[r2SCAN] SrCu2GeSb2 (space group P-3m1): formation energy per atom = -0.23 eV atom⁻¹
[PBEsol+DMFT] BaInMn4O7 (space group F-43m): largest screened d-shell local moment in the paramagnetic phase = 4.528 μ_B, largest instantaneous d-shell magnetic moment = 4.586 μ_B
[r2SCAN] PdSb3Sc2 (space group P-4m2), (001) biaxial strain, ε = +0.75%: unit-cell parameter a = 3.954 Å, lattice constant c = 8.814 Å, mass density = 6.768 g/cm³, average nearest-neighbor distance ⟨d_NN⟩ = 2.930 Å, shortest Sb nearest-neighbour distance = 2.796 Å, longest center-to-vertex distance in the Sb coordination polyhedron = 3.476 Å
[HISS] HfSi4WZr2 (space group Pmm2): volume = 17.1 Å³ per atom
[OFR2] Al8AsN4P3 (space group Cm), uniaxially strained by +2.25% along [010], zero transverse strain: elastic strain energy = 5.070 meV atom⁻¹, σ (uniaxial, tension positive) = 4.747 GPa
[r2SCAN+rVV10] AsB3N2 (space group R32), (0001) biaxial strain, ε = -1.5%: strain perpendicular to the (0001) plane = 0.758 %
[BEEF-vdW] S4Sn2Te2Zr (space group P-3m1), uniaxially strained by -2.25% along [11-20], zero transverse strain: calculated VBM–CBM gap = 0.00 eV
[LDA] C6H8N2O2 (space group P21/c): calculated VBM–CBM gap = 2.12 eV